Calculated properties

- Hf2AsTe2 (R-3m, rhombohedral): r²SCAN+rVV10 average imaginary part of the interband relative permittivity (800–2500 nm) 8.2
- Ca2Pd3 (Immm, orthorhombic): r2SCAN meta-GGA average imaginary part of the interband relative permittivity (800–2500 nm) 23